DFT results

r²SCAN predicts that the MoZrSc₂O₈(010) surface (Cmmm, orthorhombic) (2 O termination above Sc₂ZrMoO₄) has an outer atoms move out from slab middle (O) of 0.02 Å.

r²SCAN gives the CdBa₂B₆O₁₂(011̄5) surface (R3̄, rhombohedral) (O termination above O and O) an outer atoms move out from slab middle (O) of -0.31 Å.

r²SCAN gives the (102) surface of chalcopyrite CuAlSe2 (I-42d) (ending in CuAlSe2 over CuAlSe2) an outer atoms move out from slab middle (Cu) of -0.57 Å.

r²SCAN gives the (101̄) surface of barium diazenide (BaN₂) (C2/c, monoclinic) (BaN₂ termination above BaN₂) an outer atoms move out from slab middle (N) of 0.01 Å and an outer atoms move out from slab middle (Ba) of -0.11 Å.

r²SCAN predicts that the CuTiSi(100) surface (Pnma, orthorhombic) (Ti termination above Cu) has an outer atoms move out from slab middle (Ti) of -0.29 Å.

r²SCAN gives the scheelite-type hafnium(IV) silicate(001) surface (2 O termination above HfSi) an outer atoms move out from slab middle (O) of 0.03 Å.

r²SCAN gives the (100) surface of Hf2Ga (I4/mcm) (ending in half a plane of Ga over Hf) an outer atoms move out from slab middle (Ga) of 0.04 Å.

r²SCAN predicts that the AlTa₃C(010) surface (Cmcm, orthorhombic) (Al termination above 2 Ta) has an outer atoms move out from slab middle (Al) of 0.03 Å.

r²SCAN gives the cubic magnesium dioxide(110) surface (O termination above Mg₂O₂) an outer atoms move out from slab middle (O) of -0.28 Å.

r²SCAN gives the (001) surface of Y5Al2Sb (I4/mcm) (ending in half a plane of Sb over 2 Y) an outer atoms move out from slab middle (Sb) of -0.27 Å.

r²SCAN predicts that the Al₅CoMn₄(105) surface (P4/mmm, tetragonal) (Al5CoMn4 termination above Al5CoMn4) has an outer atoms move out from slab middle (Co) of 0.05 Å.

r²SCAN gives the GaAu(011) surface (Pnma, orthorhombic) (Ga termination above Au) an outer atoms move out from slab middle (Ga) of -0.16 Å.

r²SCAN+U predicts that the (101) surface of Sr2NiMoO6 (I4/m) (ending in half a plane of Ni over O) has an outer atoms move out from slab middle (Ni) of -0.50 Å.

r²SCAN gives the orthorhombic perovskite scandium orthoaluminate(100) surface (2 O termination above Sc) an outer atoms move out from slab middle (O) of -0.17 Å.

r²SCAN+rVV10 predicts that the Ba₂SeS(101̄7) surface (R3̄m, rhombohedral) (half a plane of S termination above Ba) has an outer atoms move out from slab middle (S) of -0.19 Å.

r²SCAN gives the (110) surface of dinickel boride (Ni₂B) (I4/mcm, tetragonal) (half a plane of Ni termination above Ni) an outer atoms move out from slab middle (Ni) of -0.24 Å.